Calculated properties

We ran r²SCAN on the (111) surface of Sc2OsRh (space group Fm-3m) and found that its surface energy γ is 2.14 J m⁻².

When V4TaP5 (space group P-6m2) is calculated with r²SCAN, the E_f is -0.90 eV/atom.

When HgPbF3 (space group I4/mmm) is calculated with HSE, the net magnetization is 0.00 μ_B/atom.

When NbXeBr5 (space group P-1) is calculated with r²SCAN+rVV10, the crystallographic density D_x is 4.27 g/cm3, the energy above the lowest-energy combination of other phases is 9 meV atom⁻¹ and the E_coh per atom is 2.91 eV/atom.

When Be2UC2 (space group P-3m1) is calculated with GGA-PBEsol, the Hubbard-I promotion energy of an f electron into empty conduction states is 2.3 eV.

We ran r²SCAN+rVV10 on NaKSe (space group Pnma) and found that its crystallographic density D_x is 2.85 g/cm3, its energy above the lowest-energy combination of other phases is -44 meV atom⁻¹ and its E_coh per atom is 2.90 eV/atom.

We ran r²SCAN on Tc3N2 (space group P3m1) and found that its shear modulus G is 148 GPa and its E-modulus is 388 GPa.

We ran r²SCAN+U on FeSbF6 (space group R-3) and found that its maximum local magnetic moment is 4.08 μ_B, its saturation magnetic polarisation J_s is 0.00 T and its ferromagnetic stabilization energy relative to the lowest competing magnetic order is -15 meV per magnetic atom.

We ran DD-r²SCANH with spin-orbit coupling on PdAgKF6 (space group P3m1) and found that its DD-r2SCANH minimum direct gap minus fundamental gap is 0.09 eV.

When IrLiO3 (space group Fddd) is calculated with r²SCAN, the E_f is -1.19 eV/atom.

We ran HSE on Sr2BaCl6 (space group P-3m1) and found that its calculated band gap is 6.69 eV.

We ran HSE on anhydrous thallium alum (space group R-3m) and found that its calculated smallest valence-to-conduction band separation at the same k-point is 6.17 eV.

We ran r²SCAN on FeSbO3 (space group C2/c) and found that its net magnetization is 0.00 μ_B/atom.

We ran r²SCAN+rVV10 on NaEu2InSe4 (space group Cmmm) and found that its crystallographic density D_x is 5.90 g/cm3, its E_coh per atom is 4.06 eV/atom and its DOS at the Fermi level is 0.85 per eV per atom.

When Ta2NaH7 (space group Cmcm) is calculated with GGA-PBE, the net magnetization is 0.00 μ_B/atom.

We ran HSE on zirconium(III) iodide (space group Pnnm) and found that its calculated band gap is 1.08 eV.

We ran GGA-PBE on cubic lanthanum titanium trioxide (no spin) and found that its B_0 is 183 GPa.

We ran GGA-PBE on V2Hf4O11 (space group C2/m) and found that its E_f is -2.98 eV/atom.

Measurements on GeAs (tetragonal high-pressure phase (distorted NaCl), quenched, I4mm) find a density of 6.1 g/cm³ (X-ray density). We ran r²SCAN+D4 on germanium monoarsenide (space group R3m) and found that its crystallographic density D_x is 5.05 g/cm3, its energy above the lowest-energy combination of other phases is 130 meV atom⁻¹ and its DOS at the Fermi level is 0.19 per eV per atom.

We ran HSE on trigonal Bi2Ge2Te5 and found that its calculated smallest valence-to-conduction band separation at the same k-point is 1.03 eV.

We ran GGA-PBE on YSc4Si3 (space group P1) and found that its net magnetization is 0.00 μ_B/atom.

We ran HSE on Ag3Rb3Sb2 (space group R-3m) and found that its calculated smallest valence-to-conduction band separation at the same k-point is 1.90 eV.

We ran GGA-PBE on ZrOsGa (space group P-62m) and found that its B_0 is 170 GPa.

We ran r²SCAN+rVV10 on AgInP2Se6 (space group P-31c) and found that its E_f is -0.32 eV/atom.